Computed values

r2SCAN+rVV10 predicts that the reaction Ru(EtCp)2 → RuC14H17* + H* (Ru(EtCp)2 = bis(ethylcyclopentadienyl)ruthenium) at a full inhibitor layer of (dimethylamino)trimethylsilane (bound by SiMe3(NMe2) → SiC3H9* + C2H6N*; 0.7 per nm²) on dried a-SiO2 with strained, exposed Si sites and 1.4 free OH/nm² (surface cell area 1.45 nm²) (remark: an unconfirmed saddle; one patch of a glass that a learned potential made; the slab has a lower form) has a reacting H-O distance at the transition state of 1.35 Å, a reacting C-Si distance at the transition state of 1.94 Å, a reacting O-Si distance at the transition state of 1.97 Å and a reacting C-H distance at the transition state of 1.37 Å. transition-state theory on optB88-vdW//r2SCAN+rVV10 predicts that the reaction O-H* + HfCl4 → O-HfCl3* + HCl at a full inhibitor layer of (dimethylamino)trimethylsilane (bound by SiMe3(NMe2) + H* → SiC3H9* + C2H7N; 2.8 per nm²), less one molecule per cell, on model of the native oxide film on cobalt, wurtzite CoO(0001) with bridging OH at a surface density of 5.7 nm⁻² (A = 1.40 nm², P = 10 Pa) (remark: not checked against measurements; from a constrained structure, not a true saddle; the products lie above the transition state; this method nearly closes the oxide's gap; with estimated vibrations) has a log10 of the net rate per site in s⁻¹, ignoring competing reactions (150 °C) of -0.3, a log10 of the net rate per site in s⁻¹, ignoring competing reactions (250 °C) of 2.7 and a log10 of the net rate per site in s⁻¹, ignoring competing reactions (350 °C) of 4.0. r2SCAN+rVV10 gives the reaction Mo(cht)(CO)3 → Mo(cht)(CO)2* + CO* (Mo(cht)(CO)3 = tricarbonyl(cycloheptatriene)molybdenum) at a full inhibitor layer of butanal (bound by butanal → C4H7O* + ½ H2; 4.0 per nm²) on clean (110) facet of W (surface cell area 1.48 nm²) (remark: not checked against measurements; from a constrained structure, not a true saddle; the inhibitors move aside, over an unknown barrier) a transition-state energy (relative to the separated reactants) of 1.14 eV, an activation barrier (from the adsorbed state) of 1.71 eV and a shift of the transition-state energy by the inhibitor (inhibited less uninhibited surface, each at its best site) of 7.21 eV. ωB97M-V//r2SCAN+rVV10 gives the reaction [C4H9S]* + HfCpCl3 → Cl* + [C4H9S]Hf(C5H5)Cl2 (HfCpCl3 = trichloro(cyclopentadienyl)hafnium) at a full inhibitor layer of butanethiol (bound by BuSH + OH* → C4H9S* + H2O; 3.3 per nm²), less one molecule per cell, on OH-terminated amorphous HfO2 (6.7 OH nm⁻²) (surface cell area 1.19 nm²) (remark: not checked against measurements; one patch of a glass that a learned potential made) a reaction energy (from the separated reactants to the separated products) of 0.60 eV. r2SCAN+rVV10 predicts that the reaction [C4H10O3P]* + Ru(tmm)(CO)3 → [C4H10O3P]Ru(tmm)(CO)2* + CO (Ru(tmm)(CO)3 = tricarbonyl(trimethylenemethane)ruthenium) at a full inhibitor layer of butylphosphonic acid (bound by BuPO3H2 + OH* → PC4H10O3* + H2O; 4.7 per nm²), less one molecule per cell, on OH-terminated amorphous Ta2O5 (4.7 OH nm⁻²) (surface cell area 1.27 nm²) (remark: an unconfirmed saddle; one patch of a glass that a learned potential made; the reference layer relaxed to a lower form; the slab has a lower form) has a reacting Ru-O distance at the transition state of 2.66 Å and a reacting Ru-C distance at the transition state of 2.65 Å. transition-state theory on HSE06-D3(BJ)//r2SCAN+rVV10 gives H2 adsorbed on a full inhibitor layer of butyltrihydroxysilane (bound by Si(nBu)(OH)3 + OH* → SiC4H11O3* + H2O; 3.6 per nm²) on OH-terminated amorphous Al2O3 (7.2 OH nm⁻²) (surface cell area 1.11 nm²) (remark: r2SCAN+rVV10 missed its lab check on layers' densities and losses; one patch of a glass that a learned potential made; the slab has a lower form) a log10 of the rate constant of molecular desorption in s⁻¹ (250 °C) of 12.8, a log10 of the rate constant of molecular desorption in s⁻¹ (350 °C) of 12.7 and a log10 of the rate constant of molecular desorption in s⁻¹ (450 °C) of 12.6. transition-state theory on r2SCAN+rVV10 predicts that bis(cyclopentadienyl)nickel adsorbed on amorphous Si3N4 surface with 4.3 NH2 nm⁻² and 4.3 NH nm⁻² (surface cell area 1.16 nm²) (remark: not checked against measurements; one patch of a glass that a learned potential made; the slab has a lower form) has a Arrhenius activation energy of molecular desorption (250 °C) of 0.60 eV, a log10 of the prefactor of molecular desorption in s⁻¹ (250 °C) of 16.4, a log10 of the rate constant of molecular desorption in s⁻¹ (150 °C) of 9.1, a log10 of the rate constant of molecular desorption in s⁻¹ (250 °C) of 10.5, a log10 of the rate constant of molecular desorption in s⁻¹ (350 °C) of 11.5 and a log10 of the rate constant of molecular desorption in s⁻¹ (450 °C) of 12.1. r2SCAN+rVV10 gives the reaction MoO2(acac)2 → C10H13MoO6* + H* (by C-H scission, on the surface's metal atoms; MoO2(acac)2 = bis(acetylacetonato)dioxomolybdenum) at a full inhibitor layer of butanethiol (bound by BuSH → C4H9S* + ½ H2; 5.6 per nm²) on pristine (100) surface of TiN (surface cell area 1.78 nm²) (remark: not checked against measurements; from a constrained structure, not a true saddle; its electronic state is in doubt; the reference layer relaxed to a lower form) an activation barrier (from the adsorbed state) of 4.16 eV. transition-state theory on r2SCAN+rVV10 predicts that the reaction Si-H* + Hf(MeCp)2Me(OMe) → Si-OMe* + HfH(MeCp)2Me (Hf(MeCp)2Me(OMe) = methoxo(methyl)bis(methylcyclopentadienyl)hafnium) on 4H-SiC(0001):H (one Si–H bond per topmost Si) (A = 0.98 nm², P = 10 Pa) (remark: this method missed its lab check on sticking probabilities; a lower path may exist; on the hexagonally stacked one of this polytype's two terraces; with estimated vibrations) has a log10 of the prefactor of the reaction from the adsorbed state in s⁻¹ (250 °C) of 8.9 and a log10 of the rate constant of the reaction from the adsorbed state in s⁻¹ (250 °C) of -16.4. optB88-vdW//r2SCAN+rVV10 predicts that the reaction [C4H9S]* + Ru(EtCp)(NC4H4) → EtCp* + [C4H9S]Ru(NC4H4) (Ru(EtCp)(NC4H4) = (ethylcyclopentadienyl)(pyrrolyl)ruthenium) at a full inhibitor layer of butanethiol (bound by BuSH → C4H9S* + ½ H2; 6.1 per nm²), less one molecule per cell, on clean (111) facet of Cu (surface cell area 1.48 nm²) (remark: not checked against measurements) has a reaction energy (from the separated reactants to the separated products) of 2.67 eV. optB88-vdW//r2SCAN+rVV10 predicts that the reaction MoO2Cl2 → MoO2Cl* + Cl* at a full inhibitor layer of (dimethylamino)trimethylsilane (bound by SiMe3(NMe2) → SiC3H9* + C2H6N*; 1.1 per nm²) on Ru(0001), with a quarter layer of O in hcp hollows (2×2) (1.76 nm² cell) (remark: not checked against measurements) has a reaction energy (from the separated reactants to the adsorbed products) of -2.43 eV. transition-state theory on r2SCAN+rVV10 predicts that the reaction C6H17N2Si* → CH2* + C5H15N2Si* at a full inhibitor layer of bis(dimethylamino)dimethylsilane (bound by SiMe2(NMe2)2 → SiC6H17N2* + ½ H2; 0.7 per nm²) on bare Co(0001) (1.47 nm² cell) (remark: this method missed its lab check on layers' densities and losses; with estimated vibrations) has a Arrhenius activation energy of the forward reaction (250 °C) of 0.24 eV, a log10 of the prefactor of the forward reaction in s⁻¹ (250 °C) of 12.9, a log10 of the rate constant of the forward reaction in s⁻¹ (250 °C) of 10.6 and a log10 of the forward rate per site in s⁻¹, ignoring the reverse reaction (250 °C) of 10.6. transition-state theory on optB88-vdW//r2SCAN+rVV10 gives the reaction Ru(C6H6)(chd) → C12H13Ru* + H* (by C-H scission, on the surface's metal atoms; Ru(C6H6)(chd) = (benzene)(1,3-cyclohexadiene)ruthenium) on bare cubic TaN(100), distorted (1.54 nm² cell, gas at 10 Pa) (remark: r2SCAN+rVV10 missed its lab check on sticking probabilities; a higher saddle may lie on the way; a lower path may exist; a structure isn't fully relaxed; its electronic state is in doubt; the ideal slab's distortion is peculiar to this cell) a log10 of the reverse rate constant in s⁻¹ (250 °C) of 6.7 and a log10 of the reaction probability per collision (250 °C) of 0.0. rev-vdW-DF2//r2SCAN+rVV10 predicts that the reaction C8H17S* → C8H17* + S* at a full inhibitor layer of 1-octanethiol (bound by OctSH → C8H17S* + ½ H2; 5.9 per nm²) on clean (110) facet of Mo (surface cell area 1.54 nm²) (remark: r2SCAN+rVV10 missed its lab check on layers' densities and losses; the products may lie far above their lowest places) has a reaction energy (to the adsorbed products) of 0.18 eV. transition-state theory on r2SCAN+rVV10 (no better than guessing on published processes) predicts that the initial uptake of bis(ethylcyclopentadienyl)ruthenium with no inhibitor on bare Ru(0001) versus hydroxylated hexagonal La2O3(0001), with 10.0 OH per nm² (precursor at 10 Pa) (remark: this method missed its lab check on sticking probabilities; first steps on ideal surfaces, not a film's selectivity; the slab has a lower form; this approach missed its lab check on selectivity; uptake on Ru(0001) may be too high) has a log10 of the uptake rate on Ru(0001) over that on La2O3 (150 °C) of 20.8, a log10 of the uptake rate on Ru(0001) over that on La2O3 (250 °C) of 17.8 and a log10 of the uptake rate on Ru(0001) over that on La2O3 (350 °C) of 15.8. r2SCAN+rVV10 gives the reaction Ru(EtCp)* + H2 → RuH(EtCp)* + H* (with that H on an atom that held the fragment) on hydroxylated monoclinic ZrO2(-111), with 4.5 bridging OH per nm², carrying the product of O-H* + Ru(EtCp)(NC4H4) → O-Ru(EtCp)* + pyrrole (surface cell area 1.33 nm²) (remark: not checked against measurements; a barrierless path may exist; the precursor's own reaction is doubtful) a transition-state energy (relative to the separated reactants) of 0.42 eV.